Relaxed structures from a DFT study of interstitial H at the (-111) twin boundary in monoclinic HfO2

They can include metastable forms and reference structures, such as a clean host or a free molecule. Learned potentials proposed many of the starting structures, and made any amorphous part.

A periodic cell (HHf120O240, charge +1), relaxed in r2SCAN:
361
Lattice="10.2331 -6.5272 0 9.9524 6.5272 0 3.0351 1.2752 31.4417" pbc="T T T"
O 1.8 0.575 0.03
O 8.528 0.573 0.029
O 15.256 0.575 0.029
O 10.169 -2.868 0.255
O 6.663 3.66 0.255
O 13.394 3.661 0.254
O 13.146 -0.71 0.448
Hf 10.099 -5.075 0.512
O 6.418 -0.71 0.45
Hf 6.593 1.452 0.512
Hf 13.323 1.452 0.51
O 9.643 5.818 0.45
Hf 8.427 -1.517 0.72
Hf 15.155 -1.516 0.719
Hf 11.652 5.011 0.721
Hf 5.215 -2.201 1.125
Hf 11.944 -2.203 1.122
Hf 8.44 4.324 1.119
O 7.136 -3.072 1.226
O 13.865 -3.073 1.226
Hf 3.415 1.411 1.235
Hf 10.143 1.411 1.233
Hf 16.871 1.412 1.234
O 10.362 3.454 1.228
O 10.354 -0.75 1.568
O 3.627 -0.75 1.569
O 17.084 -0.75 1.566
O 11.663 -4.222 1.824
O 8.158 2.305 1.82
O 14.887 2.306 1.821
O 8.883 -5.039 2.138
O 5.377 1.486 2.138
O 12.107 1.484 2.136
O 8.15 -1.058 2.781
O 14.878 -1.056 2.777
O 11.375 5.473 2.781
O 5.371 -1.89 3.166
O 12.099 -1.892 3.163
O 8.595 4.634 3.162
O 3.178 1.204 3.408
O 9.906 1.205 3.406
O 16.635 1.205 3.406
Hf 3.36 -0.981 3.692
Hf 10.087 -0.981 3.689
Hf 16.817 -0.981 3.686
O 9.93 -3.021 3.813
O 6.422 3.506 3.807
O 13.151 3.505 3.804
Hf 11.879 -3.938 3.964
Hf 8.373 2.588 3.959
Hf 15.101 2.588 3.961
Hf 8.636 -4.578 4.13
Hf 5.13 1.949 4.132
Hf 11.86 1.949 4.128
O 10.585 -5.464 4.323
O 7.077 1.063 4.317
O 13.806 1.062 4.319
Hf 6.89 -0.97 4.388
Hf 13.62 -0.973 4.383
Hf 10.116 5.555 4.384
O 7.121 -3.163 4.7
O 13.847 -3.163 4.702
O 10.343 3.364 4.698
O 4.897 -0.075 4.909
O 11.626 -0.078 4.903
O 18.356 -0.076 4.898
O 8.815 -0.874 5.287
O 15.543 -0.878 5.282
O 12.04 5.644 5.288
O 11.672 -3.468 5.963
O 8.163 3.054 5.952
O 14.889 3.065 5.952
O 8.868 -4.293 6.327
O 5.357 2.237 6.327
O 12.087 2.231 6.321
O 6.64 -1.189 6.542
O 13.371 -1.194 6.541
O 9.865 5.335 6.539
Hf 6.88 -3.382 6.84
Hf 13.608 -3.385 6.849
Hf 10.106 3.143 6.839
O 3.181 1.105 6.947
O 16.638 1.109 6.943
O 9.911 1.107 6.959
Hf 5.126 0.22 7.096
Hf 11.862 0.214 7.083
Hf 18.591 0.217 7.083
Hf 1.887 -0.446 7.281
Hf 8.614 -0.443 7.279
Hf 15.342 -0.44 7.272
O 3.838 -1.332 7.444
O 10.566 -1.336 7.434
O 17.287 -1.333 7.423
Hf 10.376 -3.373 7.534
Hf 6.868 3.16 7.526
Hf 13.595 3.156 7.527
O 10.616 -5.563 7.843
O 7.095 0.964 7.845
O 13.832 0.966 7.838
O 8.385 -2.455 8.058
O 15.111 -2.456 8.07
O 11.61 4.067 8.057
O 8.807 3.245 8.424
O 15.536 3.237 8.425
O 12.329 -3.307 8.455
O 11.666 0.649 9.093
O 4.905 0.692 9.109
O 18.388 0.651 9.08
O 2.126 -0.155 9.484
O 8.843 -0.143 9.477
O 15.577 -0.143 9.468
O 10.125 -3.589 9.681
O 6.626 2.942 9.682
O 13.358 2.942 9.685
Hf 13.586 0.737 9.984
Hf 6.851 0.754 9.979
Hf 20.327 0.754 9.985
O 6.659 -1.278 10.05
O 13.395 -1.297 10.063
O 9.901 5.243 10.075
Hf 8.611 -2.172 10.228
Hf 15.359 -2.154 10.229
Hf 11.844 4.349 10.242
Hf 12.089 -2.821 10.433
Hf 8.605 3.714 10.402
Hf 15.323 3.719 10.401
O 10.55 2.79 10.566
O 17.266 2.804 10.567
O 14.08 -3.703 10.728
Hf 3.637 0.743 10.709
Hf 10.39 0.754 10.666
Hf 17.118 0.762 10.662
O 10.562 -1.429 10.957
O 17.307 -1.432 10.974
O 13.795 5.113 10.989
O 11.89 -4.853 11.207
O 8.376 1.669 11.207
O 15.103 1.67 11.208
O 5.599 0.814 11.607
O 12.336 0.821 11.608
O 19.031 0.843 11.564
O 8.367 -1.718 12.239
O 15.111 -1.586 12.214
O 11.612 4.76 12.252
H 14.18 -3.6 12.519
O 12.258 -2.493 12.602
O 8.835 3.996 12.552
O 15.547 3.995 12.556
O 10.127 0.524 12.797
O 16.855 0.53 12.808
O 3.387 0.504 12.883
O 10.092 -3.687 13.134
Hf 10.327 -1.625 13.122
Hf 17.061 -1.641 13.137
Hf 8.565 1.981 13.238
Hf 15.275 1.994 13.229
O 6.654 2.847 13.173
O 13.346 2.855 13.17
Hf 13.559 4.896 13.156
Hf 11.984 -4.551 13.357
O 14.137 -3.717 13.507
Hf 5.42 1.216 13.636
Hf 12.038 1.323 13.647
Hf 18.767 1.259 13.606
O 20.717 0.408 13.74
Hf 13.876 -1.544 13.838
Hf 7.177 -1.717 13.874
O 7.375 0.47 13.919
O 14.057 0.531 13.949
Hf 10.377 4.845 13.854
O 10.325 2.623 14.139
O 17.04 2.635 14.132
O 5.258 -0.833 14.371
O 11.932 -0.773 14.388
O 18.65 -0.834 14.363
O 9.078 -1.437 14.711
O 15.763 -1.406 14.721
O 12.281 5.127 14.728
O 11.903 -4.016 15.375
O 5.359 2.127 15.495
O 12.218 2.099 15.541
O 18.953 2.076 15.487
O 8.22 3.115 15.753
O 14.976 3.147 15.764
O 13.714 -2.128 15.965
O 7.143 -2.081 16.085
O 10.337 4.461 16.062
O 17.153 0.214 16.223
O 10.415 0.264 16.213
O 3.707 0.21 16.253
Hf 17.015 2.301 16.342
Hf 10.264 2.335 16.364
Hf 13.786 -4.282 16.458
Hf 5.178 -1.284 16.523
Hf 18.614 -1.283 16.51
Hf 11.933 -1.084 16.553
Hf 8.603 -0.678 16.716
Hf 15.342 -0.677 16.717
Hf 11.818 5.85 16.743
O 6.61 0.202 16.858
O 20.072 0.179 16.904
Hf 10.323 -4.319 16.963
O 13.364 0.218 16.97
Hf 6.789 2.248 16.993
Hf 13.55 2.307 17.015
O 10.136 -2.131 17.205
O 16.746 -2.101 17.291
O 13.258 4.437 17.321
O 8.707 1.374 17.533
O 15.459 1.373 17.525
O 12.232 -5.139 17.61
O 11.503 2.414 17.949
O 18.28 2.369 17.909
O 4.776 2.413 17.996
O 12.275 -1.852 18.462
O 8.734 4.686 18.478
O 15.471 4.711 18.489
O 8.337 -1.015 18.816
O 15.042 -0.987 18.855
O 11.532 5.551 18.873
O 10.505 -4.074 19.149
O 7.003 2.449 19.143
O 13.737 2.464 19.167
Hf 10.309 -1.911 19.411
Hf 17.017 -1.886 19.442
O 10.504 0.158 19.449
O 3.763 0.172 19.519
O 17.222 0.164 19.486
Hf 13.511 4.654 19.461
Hf 12.022 -5.476 19.723
Hf 8.537 1.039 19.676
Hf 15.254 1.042 19.682
Hf 5.043 1.716 19.928
Hf 11.764 1.724 19.884
Hf 18.495 1.723 19.878
O 16.539 2.593 20.044
O 13.305 -3.934 20.114
Hf 6.803 -1.902 20.099
Hf 13.531 -1.901 20.103
O 9.797 2.586 20.076
Hf 10.013 4.627 20.102
O 6.571 0.278 20.404
O 13.284 0.284 20.404
O 20.009 0.286 20.419
O 8.778 -2.778 20.631
O 11.991 3.749 20.646
O 15.507 -2.779 20.651
O 11.577 -1.954 20.985
O 8.075 4.566 21.001
O 14.818 4.561 21.006
O 8.75 0.553 21.66
O 15.47 0.57 21.662
O 11.963 7.076 21.69
O 11.537 1.423 22.037
O 18.263 1.426 22.039
O 4.816 1.417 22.055
O 7.035 -1.687 22.253
O 13.755 -1.683 22.254
O 10.248 4.842 22.257
O 10.495 -3.98 22.633
Hf 6.807 0.498 22.572
Hf 13.524 0.508 22.565
Hf 20.249 0.503 22.578
O 6.988 2.544 22.641
O 13.713 2.549 22.645
Hf 8.542 -3.089 22.833
Hf 15.268 -3.085 22.843
Hf 11.761 3.44 22.838
Hf 11.79 -2.436 22.994
Hf 8.284 4.088 23.002
Hf 15.015 4.089 23.005
O 9.839 -1.545 23.169
O 16.562 -1.542 23.172
O 13.059 4.983 23.177
Hf 3.302 0.496 23.277
Hf 10.035 0.497 23.261
Hf 16.757 0.501 23.262
O 13.299 -3.84 23.562
O 9.793 2.684 23.561
O 16.522 2.686 23.562
O 5.289 -0.42 23.775
O 12.013 -0.415 23.768
O 18.738 -0.416 23.774
O 8.088 0.437 24.147
O 14.811 0.439 24.145
O 21.538 0.444 24.159
O 15.473 -3.568 24.819
O 11.967 2.96 24.818
O 18.698 2.957 24.813
O 11.552 -2.741 25.168
O 8.047 3.785 25.172
O 14.777 3.785 25.175
O 3.539 0.718 25.414
O 10.267 0.718 25.408
O 16.993 0.719 25.407
Hf 13.532 -3.624 25.734
O 7.021 -1.587 25.741
O 13.747 -1.587 25.738
Hf 10.029 2.902 25.733
Hf 16.759 2.901 25.733
O 10.241 4.94 25.741
Hf 11.789 -0.722 25.949
Hf 18.516 -0.721 25.953
Hf 15.015 5.805 25.954
Hf 8.299 -0.041 26.145
Hf 15.025 -0.039 26.141
Hf 11.52 6.486 26.149
O 6.33 0.839 26.321
O 13.056 0.84 26.32
O 19.782 0.839 26.327
Hf 10.039 -3.64 26.387
Hf 6.535 2.887 26.391
Hf 13.262 2.887 26.39
O 9.814 -1.454 26.656
O 16.541 -1.453 26.656
O 13.037 5.073 26.659
O 12.01 -4.533 26.959
O 8.507 1.992 26.96
O 15.234 1.992 26.959
O 14.806 -3.684 27.338
O 11.302 2.842 27.338
O 18.032 2.842 27.335
O 12.036 -1.39 27.881
O 18.763 -1.391 27.883
O 15.26 5.137 27.884
O 8.085 -0.355 28.276
O 14.812 -0.355 28.274
O 11.307 6.172 28.279
O 10.278 -3.431 28.518
O 6.773 3.096 28.519
O 13.501 3.096 28.519
Hf 9.999 -1.246 28.82
Hf 16.725 -1.245 28.82
Hf 13.222 5.282 28.823
O 3.476 0.823 28.903
O 10.205 0.823 28.904
O 16.933 0.823 28.903
Hf 8.215 1.686 29.106
Hf 14.943 1.685 29.105
Hf 21.671 1.686 29.107
Hf 4.912 2.274 29.315
Hf 11.641 2.274 29.316
Hf 18.369 2.275 29.314
Hf 13.265 -1.289 29.48
Hf 9.758 5.238 29.482
Hf 16.49 5.238 29.482
O 6.385 0.784 29.636
O 13.114 0.783 29.636
O 19.841 0.784 29.637
O 13.191 -3.447 29.764
O 9.687 3.081 29.765
O 16.415 3.08 29.764
O 8.561 -2.093 30.077
O 15.289 -2.091 30.079
O 11.785 4.437 30.083
O 11.316 -1.086 30.304
O 18.043 -1.085 30.304
O 14.54 5.442 30.305
O 7.719 2.476 31.111
O 14.448 2.477 31.11
O 21.177 2.477 31.111

A periodic cell (HHf120O240, charge +1), relaxed in r2SCAN:
361
Lattice="10.2331 -6.5272 0 9.9524 6.5272 0 3.0351 1.2752 31.4417" pbc="T T T"
O 1.656 0.702 0.058
O 8.384 0.699 0.057
O 15.112 0.701 0.057
O 10.023 -2.744 0.285
O 6.514 3.783 0.285
O 13.248 3.785 0.284
Hf 9.955 -4.949 0.537
O 6.275 -0.584 0.486
O 13.003 -0.585 0.482
Hf 6.448 1.577 0.536
Hf 13.179 1.578 0.535
O 9.501 5.944 0.485
Hf 8.281 -1.392 0.747
Hf 15.01 -1.392 0.743
Hf 11.507 5.135 0.747
Hf 5.071 -2.079 1.149
Hf 11.8 -2.081 1.145
Hf 8.297 4.444 1.136
O 13.72 -2.95 1.253
O 6.992 -2.949 1.255
Hf 3.271 1.534 1.261
Hf 10.001 1.532 1.259
Hf 16.728 1.535 1.26
O 10.219 3.576 1.256
O 3.483 -0.626 1.598
O 10.21 -0.628 1.598
O 16.942 -0.626 1.592
O 8.014 2.428 1.849
O 11.518 -4.099 1.857
O 14.742 2.43 1.852
O 8.74 -4.914 2.169
O 5.233 1.612 2.168
O 11.964 1.606 2.166
O 8.007 -0.94 2.815
O 14.736 -0.938 2.807
O 11.233 5.592 2.813
O 5.227 -1.768 3.197
O 11.955 -1.772 3.192
O 8.452 4.755 3.187
O 3.034 1.324 3.439
O 9.763 1.325 3.436
O 16.491 1.325 3.435
Hf 3.218 -0.861 3.719
Hf 9.942 -0.861 3.719
Hf 16.678 -0.861 3.707
O 6.279 3.628 3.841
O 13.008 3.625 3.837
O 9.788 -2.901 3.854
Hf 11.736 -3.819 3.993
Hf 8.23 2.709 3.981
Hf 14.959 2.708 3.987
Hf 8.494 -4.46 4.159
Hf 4.987 2.069 4.158
Hf 11.717 2.067 4.155
O 6.932 1.184 4.347
O 10.442 -5.345 4.356
Hf 13.475 -0.855 4.407
Hf 6.748 -0.849 4.419
O 13.664 1.18 4.35
Hf 9.973 5.673 4.411
O 6.978 -3.044 4.733
O 13.702 -3.044 4.733
O 10.199 3.483 4.729
O 4.753 0.047 4.945
O 11.482 0.04 4.934
O 18.213 0.042 4.93
O 8.671 -0.752 5.322
O 15.401 -0.76 5.307
O 11.898 5.758 5.319
O 11.534 -3.353 6.003
O 8.02 3.172 5.982
O 14.745 3.184 5.983
O 8.728 -4.175 6.364
O 11.943 2.345 6.352
O 5.211 2.36 6.363
O 6.494 -1.069 6.576
O 13.228 -1.079 6.568
O 9.721 5.454 6.572
Hf 6.736 -3.261 6.871
Hf 13.466 -3.269 6.881
Hf 9.964 3.257 6.868
O 3.035 1.22 6.975
O 9.767 1.222 6.997
O 16.496 1.228 6.966
Hf 4.98 0.34 7.127
Hf 11.717 0.329 7.114
Hf 18.45 0.334 7.116
Hf 1.743 -0.334 7.306
Hf 8.466 -0.326 7.315
Hf 15.198 -0.314 7.281
O 3.696 -1.214 7.485
O 10.423 -1.224 7.471
O 17.141 -1.213 7.463
Hf 10.233 -3.26 7.565
Hf 6.734 3.274 7.551
Hf 13.454 3.27 7.557
O 10.48 -5.445 7.88
O 6.942 1.082 7.886
O 13.685 1.078 7.87
O 8.239 -2.336 8.088
O 14.97 -2.331 8.109
O 11.466 4.177 8.085
O 12.208 -3.198 8.51
O 15.392 3.344 8.458
O 8.664 3.36 8.455
O 11.518 0.746 9.13
O 4.742 0.841 9.146
O 18.254 0.777 9.113
O 1.974 -0.067 9.511
O 8.694 -0.028 9.514
O 15.451 0 9.491
O 9.977 -3.462 9.712
O 13.211 3.048 9.717
O 6.486 3.076 9.719
Hf 6.693 0.874 10.028
Hf 13.428 0.852 10.022
Hf 20.19 0.869 10.021
O 6.5 -1.159 10.079
O 13.279 -1.191 10.116
O 9.75 5.358 10.112
Hf 15.297 -1.949 10.214
Hf 8.458 -2.043 10.263
Hf 11.686 4.444 10.272
Hf 8.461 3.825 10.441
Hf 15.18 3.817 10.439
Hf 11.897 -2.679 10.465
O 10.393 2.899 10.588
O 17.124 2.932 10.597
Hf 3.478 0.76 10.743
Hf 10.237 0.868 10.714
Hf 16.996 0.904 10.708
O 13.995 -3.587 10.811
O 10.419 -1.313 10.996
O 17.172 -1.287 10.995
O 13.649 5.211 11.009
O 11.782 -4.722 11.211
O 8.225 1.78 11.247
O 14.962 1.775 11.246
O 5.44 0.924 11.64
O 12.18 0.945 11.634
O 18.901 0.975 11.6
H 14.089 -3.362 11.755
O 8.224 -1.596 12.266
O 14.969 -1.622 12.255
O 11.468 4.875 12.275
O 12.178 -2.417 12.591
O 8.674 4.105 12.586
O 15.396 4.099 12.585
O 9.982 0.628 12.837
O 16.709 0.625 12.837
O 3.236 0.613 12.872
O 9.967 -3.569 13.155
Hf 10.181 -1.528 13.179
Hf 16.92 -1.537 13.184
O 13.201 2.947 13.199
O 6.484 2.951 13.187
Hf 13.413 4.989 13.201
Hf 8.401 2.081 13.289
Hf 15.124 2.083 13.283
Hf 11.884 -4.423 13.421
Hf 5.207 1.371 13.688
Hf 11.905 1.403 13.695
Hf 18.639 1.381 13.658
O 20.599 0.531 13.815
Hf 7.016 -1.587 13.898
Hf 13.74 -1.556 13.902
Hf 10.234 4.957 13.89
O 13.808 -3.734 14.025
O 7.212 0.582 13.957
O 13.914 0.59 13.965
O 16.898 2.746 14.149
O 10.178 2.736 14.162
O 5.1 -0.707 14.385
O 11.798 -0.715 14.414
O 18.517 -0.71 14.389
O 8.93 -1.325 14.736
O 12.145 5.222 14.749
O 15.636 -1.327 14.754
O 11.649 -3.785 15.457
O 18.799 2.204 15.521
O 5.356 2.213 15.552
O 12.08 2.227 15.56
O 8.097 3.253 15.782
O 14.829 3.266 15.77
O 13.599 -1.95 16.07
O 6.988 -1.944 16.092
O 10.199 4.604 16.085
O 3.561 0.348 16.211
O 16.998 0.348 16.233
O 10.268 0.396 16.21
Hf 13.667 -4.13 16.34
Hf 16.867 2.432 16.369
Hf 10.123 2.467 16.386
Hf 18.472 -1.14 16.543
Hf 5.04 -1.134 16.55
Hf 11.784 -0.962 16.594
Hf 8.456 -0.547 16.747
Hf 15.186 -0.542 16.759
Hf 11.679 5.998 16.765
O 6.48 0.316 16.939
O 19.925 0.319 16.942
Hf 10.192 -4.173 16.989
O 13.2 0.368 17.015
Hf 6.672 2.385 17.047
Hf 13.406 2.445 17.041
O 9.976 -1.98 17.25
O 16.61 -1.957 17.33
O 13.122 4.587 17.34
O 12.112 -5.003 17.6
O 8.583 1.504 17.57
O 15.312 1.51 17.556
O 18.116 2.521 17.943
O 4.633 2.521 17.965
O 11.36 2.558 17.972
O 12.114 -1.697 18.506
O 8.593 4.82 18.507
O 15.327 4.826 18.512
O 8.194 -0.878 18.855
O 14.895 -0.846 18.883
O 11.389 5.687 18.889
O 10.365 -3.934 19.169
O 6.862 2.594 19.193
O 13.591 2.603 19.194
Hf 10.158 -1.769 19.445
Hf 16.872 -1.744 19.473
O 3.621 0.305 19.529
O 10.358 0.298 19.486
O 17.075 0.304 19.51
Hf 13.367 4.79 19.483
Hf 11.884 -5.336 19.719
Hf 8.39 1.175 19.709
Hf 15.107 1.184 19.712
Hf 4.889 1.862 19.909
Hf 11.617 1.863 19.908
Hf 18.35 1.861 19.897
O 13.164 -3.794 20.118
Hf 6.657 -1.764 20.122
Hf 13.381 -1.76 20.13
O 9.653 2.725 20.108
O 16.391 2.729 20.087
Hf 9.872 4.767 20.125
O 6.421 0.414 20.424
O 13.138 0.425 20.435
O 19.866 0.425 20.436
O 8.633 -2.646 20.662
O 15.357 -2.639 20.67
O 11.847 3.888 20.672
O 11.432 -1.82 21.02
O 7.934 4.712 21.03
O 14.67 4.704 21.031
O 8.602 0.688 21.689
O 15.325 0.7 21.691
O 11.819 7.22 21.7
O 4.669 1.555 22.068
O 11.391 1.559 22.066
O 18.119 1.558 22.065
O 6.888 -1.551 22.279
O 13.609 -1.547 22.282
O 10.105 4.979 22.283
Hf 6.653 0.637 22.587
Hf 13.377 0.643 22.591
Hf 20.106 0.64 22.592
O 10.348 -3.845 22.665
O 6.844 2.681 22.666
O 13.569 2.684 22.669
Hf 8.395 -2.954 22.856
Hf 15.122 -2.954 22.859
Hf 11.616 3.576 22.861
Hf 11.643 -2.301 23.02
Hf 8.14 4.225 23.024
Hf 14.87 4.225 23.026
O 9.691 -1.41 23.2
O 16.417 -1.408 23.197
O 12.914 5.119 23.201
Hf 3.156 0.634 23.288
Hf 9.886 0.633 23.286
Hf 16.613 0.634 23.285
O 13.154 -3.706 23.586
O 9.648 2.82 23.588
O 16.377 2.821 23.587
O 5.142 -0.283 23.798
O 11.867 -0.28 23.798
O 18.594 -0.281 23.8
O 7.938 0.574 24.172
O 14.666 0.576 24.173
O 21.393 0.578 24.177
O 15.327 -3.433 24.843
O 11.821 3.094 24.845
O 18.551 3.092 24.841
O 11.408 -2.609 25.197
O 7.902 3.919 25.199
O 14.631 3.918 25.201
O 3.393 0.852 25.435
O 10.12 0.852 25.434
O 16.848 0.853 25.434
Hf 13.387 -3.491 25.755
O 6.874 -1.454 25.766
O 13.601 -1.453 25.765
Hf 9.883 3.036 25.757
Hf 16.612 3.035 25.756
O 10.096 5.074 25.765
Hf 11.643 -0.588 25.973
Hf 18.371 -0.587 25.974
Hf 14.867 5.94 25.974
Hf 8.151 0.093 26.163
Hf 14.878 0.094 26.163
Hf 11.375 6.62 26.165
O 6.183 0.973 26.349
O 12.91 0.973 26.35
Hf 9.893 -3.506 26.411
O 19.638 0.973 26.352
Hf 6.387 3.021 26.412
Hf 13.116 3.022 26.414
O 9.668 -1.32 26.683
O 16.395 -1.319 26.683
O 12.891 5.208 26.684
O 11.865 -4.402 26.986
O 8.36 2.125 26.986
O 15.088 2.126 26.987
O 14.66 -3.551 27.364
O 11.155 2.977 27.366
O 17.884 2.976 27.364
O 11.889 -1.257 27.908
O 18.618 -1.258 27.908
O 15.113 5.271 27.909
O 7.94 -0.224 28.302
O 14.667 -0.224 28.301
O 11.162 6.302 28.303
O 10.132 -3.299 28.545
O 6.626 3.229 28.546
O 13.353 3.23 28.548
Hf 9.852 -1.115 28.844
Hf 16.579 -1.114 28.843
Hf 13.075 5.414 28.847
O 3.331 0.954 28.931
O 10.06 0.953 28.931
O 16.787 0.954 28.93
Hf 8.069 1.816 29.126
Hf 14.797 1.816 29.126
Hf 21.526 1.816 29.126
Hf 4.766 2.406 29.338
Hf 11.494 2.404 29.339
Hf 18.223 2.406 29.337
Hf 13.118 -1.158 29.505
Hf 9.612 5.37 29.505
Hf 16.343 5.37 29.504
O 6.239 0.915 29.66
O 12.967 0.914 29.66
O 19.696 0.915 29.662
O 13.046 -3.317 29.792
O 9.543 3.211 29.792
O 16.269 3.211 29.791
O 8.416 -1.959 30.109
O 15.143 -1.957 30.111
O 11.64 4.579 30.122
O 11.17 -0.955 30.332
O 17.898 -0.955 30.33
O 14.395 5.573 30.332
O 7.576 2.6 31.14
O 14.304 2.601 31.139
O 21.034 2.601 31.141
